DFT results

r2SCAN meta-GGA predicts that Al(Si) (site 12 of 14) in rhombohedral ordered Ge₀.₁₂₅Si₀.₈₇₅ [#160] (1-in-42 replacement) has a computed occupied-unoccupied gap of 0.000 eV.
HSE06 hybrid DFT gives V(Sb) (q = 0) (site 5 of 5) in monoclinic Al₃AsGa₃Sb₅ [#6] (24-site supercell) a computed occupied-unoccupied gap of 0.000 eV.
r2SCAN meta-GGA gives Sb substituting for Si in Ge7Si [P21/m] (1 in 4) a computed occupied-unoccupied gap of 0.000 eV.
r2SCAN+rVV10 gives a neutral As vacancy (site 1 of 3) in Ga6AlAs7 [R3] (42-atom cell) a computed occupied-unoccupied gap of 0.000 eV.
HISS gives V(F) (q = 0) in rhombohedral BaCoF₆ [#166] (32-site supercell) a computed occupied-unoccupied gap of 2.184 eV, a total spin moment per cell of 19 μB and a maximum site-projected spin moment of 3.680 μB.
HSE06 hybrid DFT gives Sb substituting for S in CdHg3STe3 [Amm2] (1 in 4) a computed occupied-unoccupied gap of 0.000 eV.
DFT-LDA predicts that Ni(Cu) in trigonal AsCaCu [#157] (1-in-9 replacement) has a computed occupied-unoccupied gap of 0.000 eV.
r2SCAN meta-GGA predicts that O(F) in trigonal F₆Na₂Sn [#162] (1-in-36 replacement) has a computed occupied-unoccupied gap of 2.228 eV.
sX-LDA predicts that Sb(Si) in monoclinic CaO₄SiSr [#11] (1-in-4 replacement) has a computed occupied-unoccupied gap of 1.988 eV, a total spin moment per cell of 1 μB and a maximum site-projected spin moment of 0.295 μB.
r2SCANh gives V(Sb) (q = 0) (site 1 of 2) in monoclinic Al₃As₂Sb [#6] (48-site supercell) a computed occupied-unoccupied gap of 0.810 eV, a total spin moment per cell of 1 μB and a maximum site-projected spin moment of 0.117 μB.
DFT (PBEsol) predicts that C(N) in rhombohedral Ba₂HN [#160] (1-in-7 replacement) has a computed occupied-unoccupied gap of 0.094 eV.
GAM gives Br(O) (3-fold site) in rhombohedral BaNiO₈Se₂ [#148] (1-in-32 replacement) a computed occupied-unoccupied gap of 0.634 eV.
HSE06 hybrid DFT predicts that Au(Ag) in trigonal Ag₃As₂Ca₃Sb [#157] (1-in-18 replacement) (remark: doubtful) has a computed occupied-unoccupied gap of 0.076 eV.
PBE0 gives Hf substituting for V in NaAgV2O4F4 [P2/c] (1 in 8) a computed occupied-unoccupied gap of 2.100 eV, a total spin moment per cell of 1 μB and a maximum site-projected spin moment of 0.380 μB.
HSE06 hybrid DFT predicts that S(Br) (3-fold site) in triclinic Br₃INa [#2] (1-in-18 replacement) has a computed occupied-unoccupied gap of 1.335 eV, a total spin moment per cell of 1 μB and a maximum site-projected spin moment of 0.487 μB.
N12 predicts that V(Sn) (q = 0) (site 2 of 3) in monoclinic ordered Sn₀.₁₈₇₅Ge₀.₈₁₂₅ [#8] (32-site supercell) has a computed occupied-unoccupied gap of 0.000 eV.
DD-PBE0 gives W(In) in tetragonal CuInTe₂ [#122] (25% W-doped) (remark: doubtful: the moment doesn't fit the electron count, so bands are partly filled on this k-mesh) a computed occupied-unoccupied gap of 0.000 eV, a total spin moment per cell of 1.25 μB and a maximum site-projected spin moment of 0.906 μB.
HSE06 hybrid DFT predicts that a neutral O interstitial in TlGeVCl6 [P312] (27-atom cell) has a computed occupied-unoccupied gap of 0.847 eV, a total spin moment per cell of 4 μB and a maximum site-projected spin moment of 1.749 μB.
r2SCAN meta-GGA gives Sn(P) (site 3 of 5) in monoclinic ordered In₀.₅Al₀.₅P₀.₈₇₅As₀.₁₂₅ [#3] (1-in-14 replacement) a computed occupied-unoccupied gap of 0.000 eV.
DD-r2SCANH gives N substituting for O (site 1 of 4) in K2ZnSi2O6 [C2221] (1 in 24) a computed occupied-unoccupied gap of 5.711 eV, a total spin moment per cell of 1 μB and a maximum site-projected spin moment of 0.633 μB.
HSE06 hybrid DFT predicts that Fe(V) in tetragonal MoO₅V [#85] (1-in-4 replacement) has a computed occupied-unoccupied gap of 1.645 eV, a total spin moment per cell of 7 μB and a maximum site-projected spin moment of 3.877 μB.
HSE06 hybrid DFT gives As(Te) (site 3 of 5) in trigonal ordered WSe₀.₇₅Te₁.₂₅ [#156] (1-in-15 replacement) a computed occupied-unoccupied gap of 0.000 eV.
DFT (PBEsol) predicts that P(S) in monoclinic Pb₇S₂Se₅ [#12] (1-in-6 replacement) has a computed occupied-unoccupied gap of 0.000 eV.
Experimentally, undoped AgGaTe2 (chalcopyrite, I-42d) has a band gap of 1.31 eV (300 K, direct). DFT (PBEsol) gives Se(Ga) in chalcopyrite AgGaTe₂ (1-in-8 replacement) a computed occupied-unoccupied gap of 0.000 eV and a computed largest eigenvalue gap in the neighborhood of the Fermi level of 0.201 eV.
r2SCAN0 gives Sb substituting for Se in Cd3ZnS2Se2 [Cmm2] (1 in 8) a computed occupied-unoccupied gap of 1.688 eV, a total spin moment per cell of 1 μB and a maximum site-projected spin moment of 0.292 μB.
DFT (PBEsol) gives monoclinic Ag₂SSnTe₃Zn [#8] a computed occupied-unoccupied gap of 0.000 eV.
HSE06 hybrid DFT gives HfTiB4 [I-4m2] a computed occupied-unoccupied gap of 0.000 eV.
DFT-LDA predicts that Se(B) in wurtzite BP (1-in-36 replacement) has a computed occupied-unoccupied gap of 0.000 eV.
DFT (PBEsol) predicts that S(Se) (site 2 of 3) in rhombohedral Pb₄Se₅Sn [#166] (5% S-doped) has a computed occupied-unoccupied gap of 0.000 eV.
DFT (PBEsol) predicts that Co(Cu) in tetragonal AgCu₂PSe₄ [#121] (1-in-8 replacement) has a computed occupied-unoccupied gap of 0.000 eV.
HSE06 hybrid DFT predicts that Ni(Mo) in scheelite-type CaMoO₄ (1-in-4 replacement) has a computed occupied-unoccupied gap of 1.606 eV, a total spin moment per cell of 4 μB and a maximum site-projected spin moment of 1.123 μB.
HSE06 hybrid DFT gives Alᵢ (q = 0) in orthorhombic Al₂CaSe₄ [#66] (28-site supercell) a computed occupied-unoccupied gap of 0.000 eV.